First-principles data

Q: What does r2SCAN+rVV10 with HSE06 band edges give for R-3c GaBO3(10-11) on Fm-3m PbS(100)?
A: The barrier height for holes going from GaBO3 to PbS is -4.33 eV and the barrier height for electrons going from PbS to GaBO3 is 1.54 eV.

Q: What does r2SCAN+rVV10 with HSE06 band edges give for Fm-3m CaF2 (111)/P-3m1 Er2O2Se (0001) (remark: 4f levels left out)?
A: The barrier height for holes going from CaF2 to Er2O2Se is -5.14 eV and the barrier height for electrons going from Er2O2Se to CaF2 is 1.38 eV.

Task: estimate the r2SCAN+rVV10 with HSE06 band edges result for I41/amd TiO2 (112)/I-42m Cu2HgGeS4 (001).
Answer: barrier height for holes going from TiO2 to Cu2HgGeS4 -2.93 eV and barrier height for electrons going from Cu2HgGeS4 to TiO2 -0.420 eV

Task: estimate the r2SCAN+rVV10 with HSE06 band edges result for I41/amd TiO2(112) on Pnma MoO3(100).
Answer: barrier height for holes going from TiO2 to MoO3 1.92 eV and barrier height for electrons going from MoO3 to TiO2 2.31 eV

Q: What does r2SCAN+rVV10 with HSE06 band edges give for P21/m V2O5 (001)/Pna21 ZnCl2 (100)?
A: The barrier height for holes going from V2O5 to ZnCl2 is -1.24 eV and the barrier height for electrons going from ZnCl2 to V2O5 is -3.98 eV.

Task: estimate the r2SCAN+rVV10 with HSE06 band edges result for Fm-3m RbCl (100)/Pbcn AlTaO4 (010).
Answer: barrier height for holes going from RbCl to AlTaO4 -1.26 eV and barrier height for electrons going from AlTaO4 to RbCl 0.0525 eV

Task: estimate the r2SCAN+rVV10 with HSE06 band edges result for P-1 Fe3Al2Si3 (001)/R-3m KHoS2 (0001) (remark: 4f levels left out).
Answer: barrier height for holes going from Fe3Al2Si3 to KHoS2 0.827 eV and barrier height for electrons going from KHoS2 to Fe3Al2Si3 -1.35 eV

Q: What does r2SCAN+rVV10 with HSE06 band edges give for Fm-3m NaCl (100)/P-3m1 Ho2O2Se (01-11) (remark: 4f levels left out)?
A: The barrier height for holes going from NaCl to Ho2O2Se is -2.98 eV and the barrier height for electrons going from Ho2O2Se to NaCl is 0.740 eV.

Q: What does r2SCAN+rVV10 with HSE06 band edges give for R-3m KSmS2 (10-14)/Fm-3m PbS (100) (remark: 4f levels left out)?
A: The barrier height for holes going from KSmS2 to PbS is -1.45 eV and the barrier height for electrons going from PbS to KSmS2 is 1.19 eV.

Task: estimate the r2SCAN+rVV10 with HSE06 band edges result for Fm-3m BaF2 (111)/R-3m Bi2Te3 (0001).
Answer: barrier height for holes going from BaF2 to Bi2Te3 -3.64 eV and barrier height for electrons going from Bi2Te3 to BaF2 4.93 eV

Task: estimate the r2SCAN+rVV10 with HSE06 band edges result for P-4m2 CdZnTe2 (100) [zincblende (110)]/R-3m RbLaO2 (10-14).
Answer: barrier height for holes going from CdZnTe2 to RbLaO2 0.751 eV and barrier height for electrons going from RbLaO2 to CdZnTe2 -2.47 eV

Task: estimate the r2SCAN+rVV10 with HSE06 band edges result for R-3c Al2O3 (0001)/P42/mmc PtS (112), fit 2.
Answer: barrier height for holes going from Al2O3 to PtS -1.63 eV and barrier height for electrons going from PtS to Al2O3 5.00 eV

Task: estimate the r2SCAN+rVV10 with HSE06 band edges result for Fm-3m NaBr (100)/I4/mcm KN3 (112), fit 2.
Answer: barrier height for holes going from NaBr to KN3 -0.640 eV and barrier height for electrons going from KN3 to NaBr -0.822 eV

Task: estimate the r2SCAN+rVV10 with HSE06 band edges result for Fm-3m CaF2(111) on P-3m1 ZrS2(0001).
Answer: barrier height for holes going from CaF2 to ZrS2 -2.74 eV and barrier height for electrons going from ZrS2 to CaF2 5.08 eV

Task: estimate the r2SCAN+rVV10 with HSE06 band edges result for Fm-3m LiI (100)/F-43m ErNiSb (110) (remark: 4f levels left out).
Answer: barrier height for holes going from LiI to ErNiSb -3.79 eV and barrier height for electrons going from ErNiSb to LiI 0.774 eV

Q: What does r2SCAN+rVV10 with HSE06 band edges give for Fm-3m BaF2 (110)/Fd-3m MgSc2S4 (110)?
A: The barrier height for holes going from BaF2 to MgSc2S4 is -3.61 eV and the barrier height for electrons going from MgSc2S4 to BaF2 is 2.61 eV.

Task: estimate the r2SCAN+rVV10 with HSE06 band edges result for F-43m BeSe (100)/I4/mmm Sm2O2Te (101) (remark: 4f levels left out).
Answer: barrier height for holes going from BeSe to Sm2O2Te -0.152 eV and barrier height for electrons going from Sm2O2Te to BeSe 1.16 eV

Q: What does r2SCAN+rVV10 with HSE06 band edges give for I4/mmm SnF4(001) on C2/m Al2O3(100)?
A: The barrier height for holes going from SnF4 to Al2O3 is -4.67 eV and the barrier height for electrons going from Al2O3 to SnF4 is -5.77 eV.

Q: What does r2SCAN+rVV10 with HSE06 band edges give for P63/mmc MoS2 (0001)/P-3m1 MgO2H2 (0001)?
A: The barrier height for holes going from MoS2 to MgO2H2 is 0.281 eV and the barrier height for electrons going from MgO2H2 to MoS2 is -4.82 eV.

Q: What does r2SCAN+rVV10 with HSE06 band edges give for Fm-3m CaS(100) on I4/mmm Sr2ZnN2(001), fit 2?
A: The barrier height for holes going from CaS to Sr2ZnN2 is -2.29 eV and the barrier height for electrons going from Sr2ZnN2 to CaS is -0.520 eV.

Task: estimate the r2SCAN+rVV10 with HSE06 band edges result for Fm-3m LiCl(100) on F-43m GaAs(100).
Answer: barrier height for holes going from LiCl to GaAs -3.64 eV and barrier height for electrons going from GaAs to LiCl 2.94 eV

Q: What does r2SCAN+rVV10 with HSE06 band edges give for Pm-3m ScF3 (110)/Pca21 ZrO2 (110)?
A: The barrier height for holes going from ScF3 to ZrO2 is -2.66 eV and the barrier height for electrons going from ZrO2 to ScF3 is 0.630 eV.

Task: estimate the r2SCAN+rVV10 with HSE06 band edges result for I-42d ZnSnP2 (110)/F-43m BeTe (110).
Answer: barrier height for holes going from ZnSnP2 to BeTe -0.0843 eV and barrier height for electrons going from BeTe to ZnSnP2 -0.751 eV

Q: What does r2SCAN+rVV10 with HSE06 band edges give for Fm-3m LiCl (100)/F-43m ZnTe (110)?
A: The barrier height for holes going from LiCl to ZnTe is -2.44 eV and the barrier height for electrons going from ZnTe to LiCl is 3.42 eV.

Task: estimate the r2SCAN+rVV10 with HSE06 band edges result for F-43m InP (110)/Pbam Bi2Al4O9 (100).
Answer: barrier height for holes going from InP to Bi2Al4O9 1.84 eV and barrier height for electrons going from Bi2Al4O9 to InP -0.637 eV

Q: What does r2SCAN+rVV10 with HSE06 band edges give for Fm-3m NaCl (110)/P21/m In6S7 (100)?
A: The barrier height for holes going from NaCl to In6S7 is -3.40 eV and the barrier height for electrons going from In6S7 to NaCl is 2.58 eV.

Q: What does r2SCAN+rVV10 with HSE06 band edges give for Pm-3m ScF3 (110)/I4/mmm Bi2O2Se (103)?
A: The barrier height for holes going from ScF3 to Bi2O2Se is -5.37 eV and the barrier height for electrons going from Bi2O2Se to ScF3 is 2.48 eV.

Task: estimate the r2SCAN+rVV10 with HSE06 band edges result for I-42m Cu2CdSiTe4(110) on P63/mmc WSe2(0001).
Answer: barrier height for holes going from Cu2CdSiTe4 to WSe2 0.372 eV and barrier height for electrons going from WSe2 to Cu2CdSiTe4 0.0963 eV

Task: estimate the r2SCAN+rVV10 with HSE06 band edges result for F-43m AlAs (110)/P-4m2 AlInP2 (112) [zincblende (110)].
Answer: barrier height for holes going from AlAs to AlInP2 0.143 eV and barrier height for electrons going from AlInP2 to AlAs -0.0642 eV

Q: What does r2SCAN+rVV10 with HSE06 band edges give for Pnma CaTiO3(010) on I-4 ZnGa2S4(100)?
A: The barrier height for holes going from CaTiO3 to ZnGa2S4 is 2.12 eV and the barrier height for electrons going from ZnGa2S4 to CaTiO3 is 2.47 eV.

Q: What does r2SCAN+rVV10 with HSE06 band edges give for F-43m GaN (100)/F-43m SiC (100), fit 2?
A: The barrier height for holes going from GaN to SiC is -0.307 eV and the barrier height for electrons going from SiC to GaN is 0.473 eV.
In experiments on the interface of GaN with SiC, the valence band offset is 0.48 eV (in size, (0001) face, type II, capacitance-voltage). In experiments on the interface of SiC with GaN, the conduction band offset is 0.62 eV (in size, on 6H-SiC, type-II).

Task: estimate the r2SCAN+rVV10 with HSE06 band edges result for P63mc CdS(11-20) on F-43m BeSe(110).
Answer: barrier height for holes going from CdS to BeSe -0.736 eV and barrier height for electrons going from BeSe to CdS -1.88 eV